Calculated properties

crystal & space group & method & bulk modulus [GPa] \\
\hline
monoclinic BAsO3 & P21/c & r2SCAN+rVV10 & 26 \\